Simulation summary

4H-silicon carbide, complex of interstitial F and antisite Si on the C sublattice (F_i–Si_C), 4H host, defect of charge +3 at the C site having 4 Si atoms 1.89 Å away by r2SCAN (remark: such values missed their lab check; the frozen core may make Si's shifts 10 to 20% too large) → initial-state Si 2p binding-energy shift from the perfect crystal (one atom 0.9 Å from the defect's centre) 1.72 eV, initial-state Si 2p binding-energy shift from the perfect crystal (one atom 2.3 Å from the defect's centre) 2.32 eV, initial-state Si 2p binding-energy shift from the perfect crystal (mean over 2 atoms 2.4 Å from the defect's centre, the lower in value of 2 sorts there) 0.61 eV, initial-state Si 2p binding-energy shift from the perfect crystal (one atom 2.4 Å from the defect's centre, the higher in value of 2 sorts there) 1.95 eV, initial-state Si 2p binding-energy shift from the perfect crystal (mean over 2 atoms 3.4 Å from the defect's centre, the lower in value of 2 sorts there) 1.02 eV, initial-state Si 2p binding-energy shift from the perfect crystal (one atom 3.4 Å from the defect's centre, the higher in value of 2 sorts there) 1.27 eV
β-Si3N4 in P63/m, interstitial Rh, charge -3 by r2SCAN (remark: such values missed their lab check; metastable, as the same atoms form a lower defect; the frozen core may make Si's shifts 10 to 20% too large) → initial-state Si 2p binding-energy shift from the perfect crystal (one atom 2.3 Å from the defect's centre) -2.14 eV, initial-state Si 2p binding-energy shift from the perfect crystal (mean over 2 atoms 2.4 Å from the defect's centre) -1.81 eV, initial-state Si 2p binding-energy shift from the perfect crystal (one atom 2.5 Å from the defect's centre) -1.55 eV, initial-state Si 2p binding-energy shift from the perfect crystal (one atom 3.2 Å from the defect's centre) -0.83 eV, initial-state Si 2p binding-energy shift from the perfect crystal (one atom 3.3 Å from the defect's centre) -1.13 eV
zircon (ZrSiO4), complex of a P dopant on a Si site and a P dopant on a Si site (P_Si–P_Si), defect charge of 0 by r2SCAN (remark: such values missed their lab check) → initial-state Si 2p binding-energy shift from the perfect crystal (one atom 4.0 Å from the defect's centre) 0.03 eV, initial-state O 1s binding-energy shift from the perfect crystal (one atom 4.1 Å from the defect's centre) 0.90 eV, initial-state O 1s binding-energy shift from the perfect crystal (mean over 2 atoms 4.4 Å from the defect's centre) -0.23 eV
silicon (Si), complex of interstitial Ni and substitutional Se (Ni_i–Se_Si), defect charge of +2 by r2SCAN (remark: such values missed their lab check; one k-point can split like atoms by about 0.3 eV; the frozen core may make Si's shifts 10 to 20% too large) → initial-state Si 2p binding-energy shift from the perfect crystal (one atom 3.6 Å from the defect's centre) 0.63 eV, initial-state Si 2p binding-energy shift from the perfect crystal (one atom 3.9 Å from the defect's centre) 0.55 eV, initial-state Si 2p binding-energy shift from the perfect crystal (one atom 4.0 Å from the defect's centre) 0.65 eV, initial-state Si 2p binding-energy shift from the perfect crystal (one atom 4.5 Å from the defect's centre, the lower in value of 2 sorts there) 0.47 eV, initial-state Si 2p binding-energy shift from the perfect crystal (mean over 2 atoms 4.5 Å from the defect's centre, the higher in value of 2 sorts there) 0.57 eV